compound  space group  theory  result
Mg4PI5  P-62m  PET-OMAD-S (machine-learned potential)  G_VRH 7.02 GPa; E_Hill 19.16 GPa; C11 29.04 GPa; C12 25.55 GPa; C13 12.37 GPa; C33 55.45 GPa
Hg3S2Te  I-4m2  WC  G_VRH 14.10 GPa; E_Hill 39.12 GPa; C11 85.17 GPa; C33 63.96 GPa; C44 20.81 GPa; S-wave velocity of the polycrystalline material 1.355 km s⁻¹
Fe2Ni3PdPt2  Pmm2  PET-OMat-S (machine-learned potential)  G_VRH 88.11 GPa; E_Hill 210.3 GPa
MnNi2Pt  Pmmm  PET-OMat-S (machine-learned potential)  G_VRH 75.39 GPa; E_Hill 196.0 GPa; Poisson's ratio (Hill) 0.300; longitudinal sound velocity vl (polycrystalline) 4.688 km s⁻¹; S-wave velocity of the polycrystalline material 2.506 km s⁻¹; Debye temperature from elastic wave velocities 357.1 K